{"formula": "amorphous InGaZnO4 cooled from the melt at 270 K/ps", "case": "Zn atom (neighbours O at 1.97, 1.99 and 2.07 Å; H at 1.63 Å; nearest metal Zn at 2.91 Å; 1.63 Å from the defect) at an O vacancy holding two H (charge +2; as one H on metal and a hydroxyl; the missing O was bonded to 2 In and 2 Zn; nearest metals Zn at 1.7 Å, Zn at 1.9 Å, In at 2.9 Å, In at 3.4 Å and Ga at 3.5 Å)", "xc": "r²SCAN ΔSCF", "remark": "not checked against measurements; a learned potential made the glass; includes a lasting rearrangement of the glass; without the cell's charged background, about 0.2 eV higher per unit of positive charge", "XPS chemical shift ΔEb of the Zn 2p level relative to its mean in the defect-free film [eV]": 0.32}